Relaxed structures from a DFT study of these cases:
- an N vacancy with added H near the interface of h-BN on monolayer WSe2
- an N vacancy near the interface of h-BN on monolayer WSe2

They can include metastable forms and reference structures, such as a clean host or a free molecule. Learned potentials proposed many of the starting structures, and made any amorphous part.

A periodic cell (B84HN83Se32W16, charge +1, net moment 1 μB), relaxed in r2SCAN+rVV10:
216
Lattice="13.1978 0 0 0 11.4296 0 0 0 16.7688" pbc="T T T"
Se 0.983 2.058 1.569
Se 4.288 2.056 1.566
Se 7.586 2.061 1.571
Se 10.888 2.059 1.576
Se 2.631 4.91 1.568
Se 5.938 4.915 1.57
Se 9.234 4.911 1.579
Se 12.531 4.916 1.576
Se 0.987 7.769 1.568
Se 4.284 7.771 1.563
Se 7.591 7.77 1.569
Se 10.883 7.771 1.571
Se 2.634 10.633 1.565
Se 5.933 10.628 1.565
Se 9.235 10.636 1.568
Se 12.531 10.629 1.569
W 2.637 1.106 3.232
W 5.936 1.103 3.232
W 9.236 1.108 3.237
W 12.536 1.103 3.238
W 0.985 3.961 3.237
W 4.285 3.961 3.232
W 7.584 3.962 3.241
W 10.887 3.962 3.245
W 2.638 6.817 3.231
W 5.935 6.822 3.231
W 9.236 6.818 3.239
W 12.537 6.821 3.237
W 0.987 9.677 3.232
W 4.283 9.676 3.228
W 7.586 9.679 3.231
W 10.883 9.68 3.233
Se 0.988 2.056 4.901
Se 4.287 2.055 4.896
Se 7.581 2.054 4.9
Se 10.887 2.053 4.907
Se 2.635 4.912 4.897
Se 5.929 4.92 4.896
Se 9.234 4.915 4.911
Se 12.538 4.917 4.906
Se 0.993 7.772 4.896
Se 4.283 7.774 4.895
Se 7.583 7.775 4.895
Se 10.885 7.777 4.896
Se 2.636 10.632 4.895
Se 5.93 10.626 4.894
Se 9.233 10.632 4.897
Se 12.533 10.625 4.898
B 8.248 4.913 8.149
N 7.912 3.552 8.246
N 7.382 5.996 8.236
B 10.198 6.595 8.167
N 9.248 7.607 8.245
N 10.697 0.238 8.332
N 4.097 0.255 8.336
B 6.928 0.807 8.337
N 1.742 1.057 8.344
N 8.345 1.082 8.342
B 4.572 1.616 8.335
N 5.995 1.902 8.321
B 2.216 2.416 8.339
N 3.629 2.7 8.348
B 6.459 3.26 8.297
N 1.273 3.504 8.333
N 5.515 4.34 8.329
B 1.736 4.866 8.35
B 5.95 5.703 8.307
N 0.779 5.95 8.335
B 3.608 6.508 8.347
N 11.593 6.731 8.261
N 5.025 6.789 8.335
B 1.254 7.313 8.329
B 7.829 7.364 8.264
N 2.666 7.592 8.333
B 12.09 8.126 8.298
B 5.489 8.154 8.335
N 0.3 8.393 8.337
N 6.905 8.434 8.335
B 3.14 8.955 8.342
B 9.742 8.982 8.306
N 4.555 9.237 8.338
N 11.154 9.215 8.3
B 5.034 10.599 8.345
B 11.639 10.58 8.331
B 2.681 11.4 8.347
B 9.282 11.414 8.349
B 0.332 0.776 8.355
B 11.182 1.587 8.378
N 12.588 1.864 8.368
B 8.831 2.429 8.359
B 13.069 3.217 8.379
B 4.091 4.059 8.354
N 3.148 5.146 8.368
B 12.575 5.661 8.364
B 0.786 9.759 8.357
B 7.384 9.794 8.357
N 2.199 10.038 8.361
N 8.801 10.055 8.356
N 13.048 10.848 8.362
N 6.45 10.879 8.363
N 10.238 2.682 8.476
N 12.119 4.305 8.481
B 10.766 3.973 8.722
H 10.034 4.819 9.22
B 4.12 0.214 11.616
B 10.72 0.213 11.642
N 0.35 0.758 11.636
N 6.949 0.759 11.615
B 1.765 1.03 11.63
B 8.362 1.03 11.636
N 4.593 1.575 11.611
B 6.006 1.847 11.618
N 2.236 2.391 11.626
B 3.65 2.663 11.619
N 6.479 3.208 11.612
B 1.294 3.48 11.645
B 7.891 3.479 11.643
N 4.122 4.024 11.61
B 5.535 4.296 11.612
N 1.764 4.84 11.63
N 8.364 4.84 11.636
B 3.179 5.113 11.619
N 6.007 5.657 11.601
B 0.823 5.929 11.639
B 7.42 5.929 11.619
N 3.65 6.474 11.609
N 10.248 6.472 11.637
B 5.063 6.746 11.608
B 11.664 6.745 11.645
N 1.293 7.289 11.618
N 7.892 7.289 11.601
B 2.707 7.562 11.616
B 9.305 7.562 11.62
N 5.535 8.106 11.601
N 12.133 8.105 11.615
B 0.351 8.378 11.621
B 6.948 8.379 11.607
N 3.178 8.923 11.61
N 9.777 8.921 11.605
B 4.591 9.195 11.611
B 11.191 9.194 11.618
N 0.821 9.738 11.616
N 7.42 9.739 11.604
B 2.236 10.011 11.618
B 8.833 10.011 11.615
N 5.063 10.556 11.608
N 11.662 10.554 11.621
B 6.477 10.828 11.614
B 13.077 10.827 11.629
N 2.707 11.372 11.616
N 9.306 11.371 11.625
N 11.191 1.574 11.665
B 12.606 1.846 11.664
N 8.835 2.391 11.653
B 10.249 2.66 11.69
N 13.077 3.207 11.667
N 10.721 4.022 11.709
B 12.137 4.295 11.691
B 9.778 5.112 11.679
N 12.605 5.656 11.654
N 4.123 0.21 14.894
N 10.722 0.21 14.911
B 0.353 0.754 14.9
B 6.951 0.754 14.891
N 1.767 1.026 14.9
N 8.366 1.026 14.902
B 4.594 1.571 14.893
B 11.193 1.571 14.914
N 6.008 1.843 14.899
N 12.607 1.842 14.918
B 2.238 2.387 14.9
B 8.836 2.387 14.908
N 3.651 2.66 14.88
N 10.25 2.659 14.901
B 6.479 3.203 14.897
B 13.079 3.203 14.914
N 1.295 3.476 14.912
N 7.894 3.476 14.909
B 4.123 4.02 14.873
B 10.722 4.02 14.895
N 5.537 4.291 14.873
N 12.136 4.291 14.897
B 1.767 4.836 14.899
B 8.366 4.837 14.901
N 3.181 5.109 14.87
N 9.78 5.109 14.886
B 6.008 5.652 14.888
B 12.608 5.652 14.906
N 0.824 5.925 14.908
N 7.423 5.925 14.899
B 3.652 6.469 14.886
B 10.251 6.469 14.902
N 5.066 6.741 14.887
N 11.665 6.741 14.906
B 1.295 7.286 14.897
B 7.893 7.286 14.894
N 2.709 7.557 14.896
N 9.308 7.557 14.902
B 5.537 8.102 14.886
B 12.136 8.102 14.9
N 0.351 8.374 14.882
N 6.95 8.374 14.873
B 3.18 8.918 14.889
B 9.779 8.918 14.898
N 4.594 9.191 14.891
N 11.193 9.191 14.904
B 0.824 9.735 14.874
B 7.422 9.735 14.87
N 2.237 10.006 14.872
N 8.836 10.006 14.876
B 5.066 10.551 14.884
B 11.666 10.551 14.899
N 6.481 10.823 14.865
N 13.079 10.823 14.876
B 2.709 11.366 14.89
B 9.308 11.367 14.898

A periodic cell (B84HN83Se32W16, charge +2), relaxed in r2SCAN+rVV10:
216
Lattice="13.1978 0 0 0 11.4296 0 0 0 16.7688" pbc="T T T"
Se 1.406 2.148 1.578
Se 4.709 2.146 1.579
Se 8.007 2.154 1.587
Se 11.305 2.151 1.587
Se 3.058 5.001 1.579
Se 6.361 5.002 1.587
Se 9.656 5.005 1.598
Se 12.95 5.002 1.586
Se 1.406 7.858 1.578
Se 4.709 7.861 1.578
Se 8.011 7.859 1.587
Se 11.302 7.861 1.586
Se 3.057 10.718 1.575
Se 6.359 10.719 1.58
Se 9.655 10.721 1.582
Se 12.954 10.719 1.579
W 3.058 1.193 3.243
W 6.357 1.194 3.247
W 12.959 1.194 3.247
W 4.707 4.049 3.247
W 1.409 4.051 3.246
W 3.059 6.908 3.243
W 6.356 6.91 3.249
W 12.957 6.909 3.248
W 1.409 9.765 3.242
W 4.707 9.767 3.243
W 8.007 9.768 3.248
W 11.307 9.769 3.248
W 9.657 1.195 3.251
W 8.007 4.053 3.26
W 11.307 4.051 3.261
W 9.658 6.911 3.26
Se 1.411 2.147 4.909
Se 4.704 2.143 4.909
Se 8.003 2.143 4.915
Se 11.31 2.14 4.915
Se 3.057 5.004 4.908
Se 6.348 5.006 4.914
Se 9.656 5.005 4.935
Se 12.962 5.005 4.914
Se 1.412 7.862 4.907
Se 4.703 7.865 4.908
Se 8.002 7.866 4.915
Se 11.312 7.869 4.914
Se 3.056 10.718 4.906
Se 6.353 10.718 4.908
Se 9.656 10.719 4.912
Se 12.96 10.718 4.908
B 8.704 2.338 8.348
N 10.108 2.658 8.349
B 6.304 3.166 8.348
N 7.767 3.438 8.337
N 12.014 4.289 8.349
B 7.98 4.771 8.342
N 7.289 5.93 8.342
B 7.75 7.299 8.348
N 9.175 7.522 8.349
N 3.993 0.191 8.364
N 10.594 0.198 8.355
B 0.232 0.732 8.375
B 6.817 0.729 8.375
N 1.637 1.008 8.367
N 8.239 1.005 8.361
B 4.453 1.546 8.36
B 11.082 1.539 8.35
N 5.876 1.818 8.359
N 12.479 1.829 8.357
B 2.11 2.363 8.36
N 3.52 2.64 8.363
B 12.976 3.169 8.35
N 1.169 3.46 8.355
B 10.7 3.904 8.358
B 3.977 3.997 8.374
N 5.401 4.272 8.355
B 1.645 4.817 8.371
N 3.05 5.091 8.396
H 9.758 5.116 8.386
B 5.829 5.637 8.351
B 12.515 5.644 8.354
N 0.702 5.911 8.358
B 3.511 6.453 8.375
B 10.185 6.583 8.364
N 4.93 6.728 8.36
N 11.549 6.715 8.356
B 1.174 7.277 8.357
N 2.58 7.543 8.363
B 5.398 8.092 8.357
B 12.026 8.112 8.352
N 0.226 8.36 8.358
N 6.821 8.361 8.358
B 3.05 8.905 8.358
B 9.661 8.923 8.35
N 4.466 9.175 8.359
N 11.066 9.175 8.352
B 0.7 9.724 8.373
B 7.291 9.727 8.374
N 2.108 9.99 8.363
N 8.71 9.986 8.359
B 4.934 10.535 8.374
B 11.546 10.541 8.368
N 6.353 10.806 8.397
N 12.95 10.808 8.394
B 2.58 11.348 8.363
B 9.185 11.345 8.357
N 8.234 4.825 11.545
B 3.991 0.199 11.643
B 10.591 0.197 11.625
N 0.221 0.744 11.628
N 6.82 0.743 11.619
B 1.636 1.015 11.642
B 8.232 1.013 11.62
N 4.464 1.56 11.631
N 11.062 1.559 11.603
B 5.876 1.83 11.629
B 12.478 1.831 11.624
N 2.107 2.377 11.632
N 8.705 2.376 11.583
B 3.521 2.648 11.639
B 10.12 2.645 11.595
N 6.349 3.192 11.601
N 12.948 3.193 11.607
B 1.166 3.465 11.631
B 7.761 3.462 11.593
N 3.993 4.009 11.625
N 10.591 4.009 11.551
B 5.404 4.281 11.621
B 12.009 4.281 11.598
N 1.636 4.826 11.623
B 3.05 5.098 11.636
B 9.649 5.097 11.57
N 5.878 5.642 11.601
N 12.477 5.642 11.59
B 0.696 5.915 11.625
B 7.288 5.916 11.593
N 3.521 6.459 11.627
N 10.12 6.458 11.553
B 4.933 6.732 11.629
B 11.537 6.732 11.599
N 1.164 7.275 11.624
N 7.763 7.274 11.584
B 2.579 7.548 11.639
B 9.175 7.549 11.596
N 5.406 8.091 11.621
N 12.005 8.091 11.607
B 0.223 8.364 11.632
B 6.817 8.365 11.622
N 3.049 8.908 11.635
N 9.648 8.907 11.602
B 4.462 9.181 11.64
B 11.063 9.18 11.622
N 0.692 9.724 11.632
N 7.291 9.723 11.618
B 2.107 9.997 11.644
B 8.704 9.996 11.624
N 4.934 10.54 11.633
N 11.533 10.54 11.621
B 6.347 10.812 11.635
B 12.949 10.812 11.637
N 2.578 11.357 11.638
N 9.176 11.356 11.614
N 9.649 5.096 14.84
N 3.993 0.198 14.903
N 10.592 0.198 14.889
B 0.222 0.741 14.887
B 6.821 0.741 14.883
N 1.636 1.013 14.898
N 8.235 1.014 14.884
B 4.464 1.558 14.903
B 11.063 1.558 14.891
N 5.878 1.83 14.894
N 12.477 1.83 14.891
B 2.107 2.374 14.904
B 8.706 2.374 14.886
N 3.52 2.647 14.899
N 10.119 2.647 14.878
B 6.349 3.191 14.896
B 12.948 3.191 14.898
N 1.164 3.464 14.9
N 7.763 3.464 14.883
B 3.991 4.008 14.887
B 10.591 4.008 14.87
N 5.406 4.279 14.89
N 12.005 4.279 14.881
B 1.636 4.824 14.889
B 8.235 4.824 14.871
N 3.05 5.096 14.865
B 5.878 5.64 14.891
B 12.477 5.64 14.888
N 0.693 5.913 14.893
N 7.292 5.913 14.879
B 3.521 6.456 14.887
B 10.12 6.457 14.868
N 4.935 6.728 14.89
N 11.534 6.728 14.877
B 1.165 7.274 14.901
B 7.763 7.274 14.887
N 2.579 7.545 14.901
N 9.178 7.545 14.879
B 5.406 8.089 14.899
B 12.005 8.09 14.893
N 0.221 8.362 14.896
N 6.82 8.362 14.889
B 3.05 8.906 14.91
B 9.649 8.906 14.894
N 4.464 9.179 14.906
N 11.063 9.179 14.893
B 0.693 9.723 14.891
B 7.291 9.723 14.883
N 2.106 9.994 14.904
N 8.705 9.994 14.889
B 4.936 10.539 14.894
B 11.535 10.539 14.886
N 6.349 10.811 14.864
N 12.948 10.811 14.865
B 2.579 11.355 14.906
B 9.178 11.355 14.892

A periodic cell (B84HN83Se32W16), relaxed in r2SCAN+rVV10:
216
Lattice="13.1978 0 0 0 11.4296 0 0 0 16.7688" pbc="T T T"
Se 0.918 1.917 1.564
Se 4.221 1.915 1.558
Se 7.521 1.918 1.561
Se 10.823 1.916 1.569
Se 2.565 4.769 1.561
Se 5.871 4.775 1.559
Se 9.169 4.768 1.566
Se 12.468 4.776 1.569
Se 0.921 7.629 1.562
Se 4.218 7.63 1.555
Se 7.524 7.629 1.558
Se 10.82 7.63 1.562
Se 2.568 10.492 1.558
Se 5.868 10.486 1.556
Se 9.17 10.495 1.56
Se 12.467 10.488 1.562
W 2.571 0.966 3.225
W 5.871 0.961 3.223
W 9.171 0.967 3.229
W 12.47 0.962 3.232
W 0.919 3.821 3.231
W 4.221 3.82 3.223
W 7.519 3.821 3.227
W 10.821 3.821 3.233
W 2.572 6.676 3.224
W 5.87 6.681 3.221
W 9.171 6.676 3.227
W 12.47 6.68 3.231
W 0.922 9.535 3.225
W 4.219 9.535 3.22
W 7.521 9.537 3.221
W 10.818 9.537 3.224
Se 0.922 1.915 4.895
Se 4.223 1.915 4.888
Se 7.516 1.916 4.891
Se 10.819 1.916 4.899
Se 2.571 4.771 4.89
Se 5.869 4.778 4.886
Se 9.168 4.771 4.895
Se 12.469 4.776 4.901
Se 0.926 7.631 4.89
Se 4.22 7.633 4.887
Se 7.519 7.632 4.885
Se 10.817 7.635 4.889
Se 2.573 10.49 4.888
Se 5.867 10.484 4.886
Se 9.168 10.49 4.889
Se 12.466 10.482 4.891
B 8.442 5.117 8.128
B 10.017 6.476 8.132
N 7.96 3.698 8.219
N 7.375 6.079 8.213
N 11.491 6.742 8.227
B 7.802 7.447 8.238
N 9.217 7.67 8.211
B 2.666 0.036 8.325
B 9.263 0.058 8.321
N 4.086 0.337 8.31
N 10.681 0.295 8.295
B 0.316 0.831 8.333
B 6.923 0.9 8.306
N 1.73 1.121 8.321
N 8.337 1.171 8.313
B 4.58 1.705 8.305
N 6.006 2.007 8.29
B 2.208 2.485 8.306
B 8.832 2.537 8.343
N 3.623 2.777 8.314
B 6.508 3.381 8.268
N 1.261 3.566 8.293
B 4.092 4.139 8.322
N 5.515 4.425 8.305
B 1.712 4.934 8.315
N 3.132 5.217 8.334
B 12.516 5.714 8.349
B 5.964 5.786 8.285
N 0.743 6.008 8.303
B 3.594 6.58 8.321
N 5.009 6.865 8.315
B 1.217 7.368 8.298
N 2.638 7.658 8.307
B 12.016 8.131 8.258
B 5.466 8.232 8.311
N 0.25 8.433 8.3
N 6.874 8.524 8.307
B 3.114 9.022 8.319
B 9.71 9.024 8.272
N 4.529 9.316 8.311
N 11.123 9.263 8.258
B 0.749 9.802 8.326
B 7.364 9.877 8.329
N 2.17 10.1 8.341
N 8.78 10.127 8.333
B 11.612 10.626 8.293
B 5.019 10.678 8.317
N 13.025 10.901 8.329
N 6.434 10.969 8.331
B 11.167 1.648 8.358
N 12.579 1.917 8.356
B 13.052 3.277 8.362
N 10.24 2.738 8.487
N 12.111 4.351 8.502
B 10.765 4.017 8.86
H 10.183 4.684 9.641
B 4.154 0.242 11.586
N 0.383 0.785 11.636
N 6.983 0.787 11.61
B 1.797 1.057 11.613
N 4.626 1.603 11.589
B 6.041 1.875 11.607
N 2.268 2.418 11.613
B 3.683 2.691 11.597
N 6.513 3.235 11.626
N 4.155 4.051 11.594
B 5.569 4.324 11.608
N 1.796 4.867 11.632
B 3.211 5.14 11.602
N 6.041 5.684 11.608
N 3.683 6.5 11.59
B 5.097 6.772 11.591
N 1.325 7.315 11.61
N 7.926 7.316 11.628
B 2.739 7.588 11.592
N 5.568 8.133 11.587
N 12.166 8.131 11.631
B 0.382 8.404 11.611
B 6.983 8.405 11.599
N 3.211 8.949 11.583
N 9.81 8.948 11.616
B 4.625 9.222 11.583
B 11.224 9.22 11.62
N 0.854 9.765 11.597
N 7.454 9.766 11.595
B 2.268 10.038 11.59
B 8.868 10.038 11.61
N 5.097 10.583 11.583
N 11.695 10.582 11.619
B 6.511 10.855 11.593
B 13.109 10.854 11.617
N 2.74 11.399 11.591
N 9.339 11.399 11.633
B 10.753 0.241 11.655
B 8.398 1.059 11.651
N 11.225 1.601 11.72
B 12.639 1.873 11.697
N 8.869 2.419 11.719
N 13.11 3.233 11.72
B 1.325 3.506 11.653
B 7.927 3.507 11.695
N 8.398 4.867 11.728
N 12.637 5.682 11.718
B 0.853 5.955 11.65
B 7.456 5.955 11.652
N 10.281 6.498 11.728
B 11.695 6.77 11.696
B 9.34 7.586 11.654
B 10.283 2.69 11.791
B 12.167 4.321 11.791
B 9.813 5.136 11.796
N 10.757 4.046 11.897
N 4.159 0.239 14.878
N 10.758 0.239 14.929
B 0.389 0.784 14.905
B 6.988 0.784 14.893
N 1.803 1.056 14.894
N 8.402 1.055 14.918
B 4.63 1.601 14.882
B 11.229 1.6 14.94
N 6.044 1.872 14.897
N 12.643 1.872 14.938
B 2.274 2.417 14.899
B 8.873 2.417 14.939
N 3.687 2.69 14.875
N 10.286 2.689 14.946
B 6.515 3.233 14.903
B 13.115 3.233 14.934
N 1.332 3.505 14.925
N 7.929 3.506 14.941
B 4.16 4.05 14.868
B 10.758 4.05 14.936
N 5.573 4.321 14.869
N 12.172 4.321 14.93
B 1.804 4.866 14.907
B 8.402 4.866 14.937
N 3.218 5.139 14.872
N 9.816 5.139 14.938
B 6.045 5.682 14.89
B 12.644 5.681 14.93
N 0.86 5.954 14.921
N 7.458 5.955 14.922
B 3.688 6.499 14.879
B 10.287 6.499 14.935
N 5.103 6.771 14.882
N 11.702 6.77 14.935
B 1.331 7.315 14.897
B 7.929 7.316 14.91
N 2.745 7.587 14.884
N 9.344 7.587 14.925
B 5.573 8.132 14.88
B 12.172 8.132 14.915
N 0.388 8.404 14.886
N 6.987 8.404 14.878
B 3.216 8.948 14.87
B 9.815 8.948 14.908
N 4.63 9.22 14.878
N 11.229 9.22 14.918
B 0.86 9.765 14.868
B 7.459 9.765 14.869
N 2.273 10.036 14.851
N 8.873 10.036 14.876
B 5.103 10.581 14.872
B 11.702 10.581 14.91
N 6.517 10.854 14.863
N 13.116 10.853 14.882
B 2.745 11.396 14.872
B 9.344 11.396 14.908

A periodic cell (B84HN83Se32W16, charge +1, net moment 1 μB), relaxed in r2SCAN+rVV10:
216
Lattice="13.1978 0 0 0 11.4296 0 0 0 16.7688" pbc="T T T"
Se 0.512 2.155 1.555
Se 3.809 2.152 1.563
Se 7.106 2.152 1.552
Se 10.408 2.155 1.56
Se 2.159 5.015 1.558
Se 5.449 5.019 1.553
Se 8.755 5.011 1.554
Se 12.055 5.017 1.556
Se 0.514 7.871 1.555
Se 3.81 7.872 1.563
Se 7.107 7.87 1.56
Se 10.409 7.872 1.553
Se 2.158 10.731 1.563
Se 5.455 10.726 1.562
Se 8.751 10.735 1.555
Se 12.063 10.733 1.552
W 2.156 1.205 3.229
W 5.465 1.202 3.228
W 8.756 1.206 3.226
W 12.06 1.204 3.226
W 0.513 4.058 3.221
W 3.809 4.062 3.226
W 7.096 4.058 3.214
W 10.406 4.061 3.226
W 2.158 6.92 3.229
W 5.462 6.917 3.228
W 8.758 6.913 3.224
W 12.063 6.922 3.222
W 0.509 9.772 3.226
W 3.808 9.776 3.232
W 7.106 9.776 3.228
W 10.411 9.789 3.213
Se 0.509 2.159 4.897
Se 3.81 2.154 4.894
Se 7.109 2.161 4.895
Se 10.408 2.155 4.895
Se 2.156 5.012 4.894
Se 5.456 5.013 4.895
Se 8.741 5.002 4.881
Se 12.062 5.015 4.886
Se 0.509 7.87 4.898
Se 3.811 7.869 4.898
Se 7.111 7.869 4.896
Se 10.411 7.886 4.871
Se 2.154 10.731 4.897
Se 5.458 10.727 4.899
Se 8.76 10.732 4.892
Se 12.055 10.729 4.892
H 10.186 5.85 6.839
B 10.434 6.595 7.747
N 11.807 6.78 8.135
N 9.462 7.571 8.164
B 12.697 5.674 8.293
B 8.073 7.259 8.313
B 12.28 8.126 8.3
B 9.923 8.923 8.313
N 11.334 9.21 8.304
N 4.249 0.204 8.352
N 10.844 0.218 8.373
B 7.065 0.73 8.377
B 0.47 0.777 8.372
N 1.885 1.04 8.352
N 8.479 0.995 8.381
B 4.711 1.569 8.373
B 11.304 1.583 8.405
N 6.131 1.83 8.377
N 12.709 1.868 8.389
B 8.945 2.339 8.426
B 2.337 2.407 8.369
N 3.765 2.665 8.384
N 10.343 2.66 8.447
B 6.615 3.188 8.404
B 13.127 3.245 8.395
N 8.038 3.446 8.429
N 1.37 3.496 8.367
B 4.257 4.019 8.392
N 5.687 4.28 8.404
N 12.126 4.341 8.408
B 1.878 4.844 8.372
N 3.308 5.104 8.374
B 6.217 5.62 8.396
N 0.929 5.927 8.351
N 7.682 5.864 8.402
B 3.809 6.454 8.369
N 5.245 6.708 8.363
B 1.427 7.284 8.37
N 2.853 7.543 8.368
B 5.691 8.078 8.376
N 7.107 8.341 8.38
N 0.494 8.385 8.39
B 3.317 8.908 8.374
N 4.735 9.168 8.362
B 0.959 9.747 8.388
B 7.559 9.71 8.383
N 2.374 10.007 8.38
N 8.97 9.995 8.395
B 5.192 10.535 8.363
B 11.797 10.568 8.356
N 0.013 10.841 8.369
N 6.606 10.798 8.367
B 2.833 11.372 8.363
B 9.435 11.351 8.389
B 10.666 4.058 8.486
B 8.65 4.743 8.477
B 4.244 0.198 11.636
B 10.844 0.198 11.634
N 0.474 0.743 11.634
N 7.073 0.742 11.641
B 1.888 1.015 11.635
B 8.487 1.014 11.643
N 4.716 1.559 11.64
N 11.315 1.559 11.642
B 6.13 1.831 11.644
B 12.729 1.831 11.639
N 2.359 2.376 11.636
N 8.958 2.375 11.648
B 3.773 2.647 11.639
B 10.372 2.647 11.647
N 0.002 3.192 11.635
N 6.601 3.191 11.648
B 1.416 3.464 11.634
B 8.015 3.463 11.649
N 4.245 4.008 11.639
N 10.843 4.008 11.639
B 5.659 4.28 11.643
B 12.258 4.281 11.63
N 1.888 4.825 11.63
N 8.486 4.824 11.64
B 3.302 5.097 11.635
B 9.901 5.097 11.625
N 6.13 5.641 11.637
N 12.729 5.641 11.616
B 0.945 5.913 11.622
B 7.544 5.913 11.632
N 3.773 6.457 11.633
N 10.372 6.457 11.604
B 5.187 6.73 11.634
B 11.785 6.729 11.604
N 1.416 7.274 11.621
N 8.016 7.273 11.618
B 2.83 7.546 11.629
B 9.43 7.545 11.606
N 5.659 8.09 11.63
N 12.257 8.09 11.602
B 0.473 8.362 11.615
B 7.073 8.362 11.624
N 3.302 8.907 11.63
N 9.901 8.906 11.606
B 4.716 9.178 11.632
B 11.315 9.178 11.608
N 0.945 9.723 11.624
N 7.544 9.723 11.626
B 2.359 9.995 11.63
B 8.958 9.994 11.621
N 5.187 10.539 11.634
N 11.786 10.539 11.622
B 0.002 10.811 11.627
B 6.601 10.811 11.635
N 2.83 11.356 11.634
N 9.429 11.355 11.634
N 4.245 0.191 14.909
N 10.844 0.191 14.905
B 0.474 0.735 14.902
B 7.073 0.735 14.906
N 1.888 1.008 14.916
N 8.487 1.008 14.917
B 4.716 1.552 14.893
B 11.315 1.552 14.889
N 6.129 1.823 14.902
N 12.728 1.823 14.898
B 2.36 2.369 14.9
B 8.959 2.369 14.9
N 3.773 2.641 14.881
N 10.372 2.641 14.879
B 0.003 3.184 14.893
B 6.601 3.184 14.897
N 1.417 3.457 14.909
N 8.016 3.457 14.911
B 4.245 4.001 14.885
B 10.844 4.001 14.88
N 5.659 4.272 14.89
N 12.258 4.272 14.884
B 1.889 4.818 14.901
B 8.488 4.818 14.9
N 3.303 5.09 14.9
N 9.902 5.09 14.896
B 6.13 5.633 14.901
B 12.729 5.633 14.894
N 0.945 5.906 14.902
N 7.544 5.906 14.905
B 3.773 6.45 14.903
B 10.372 6.45 14.895
N 5.188 6.723 14.915
N 11.787 6.723 14.905
B 1.416 7.267 14.884
B 8.015 7.267 14.884
N 2.83 7.538 14.896
N 9.429 7.538 14.889
B 5.66 8.083 14.897
B 12.258 8.083 14.888
N 0.474 8.356 14.87
N 7.073 8.356 14.875
B 3.302 8.899 14.893
B 9.901 8.899 14.885
N 4.716 9.172 14.908
N 11.315 9.172 14.898
B 0.946 9.716 14.878
B 7.545 9.716 14.88
N 2.36 9.987 14.885
N 8.959 9.987 14.882
B 5.188 10.532 14.903
B 11.787 10.532 14.896
N 0.004 10.804 14.895
N 6.603 10.804 14.901
B 2.831 11.348 14.901
B 9.43 11.348 14.899
